| Crystal | Space group | Theory | Result |
|---|---|---|---|
| O$_{10}$Re$_2$Yb$_3$ | C2/m | r2SCAN meta-GGA | mean Bader charge on ytterbium atoms 2.08 e; mean Bader charge on rhenium atoms 2.72 e; mean Bader charge on oxygen atoms -1.17 e |
| O$_{12}$P$_3$Sr$_2$V | C2/c | r2SCAN meta-GGA | electron effective mass 3.70 m_0 |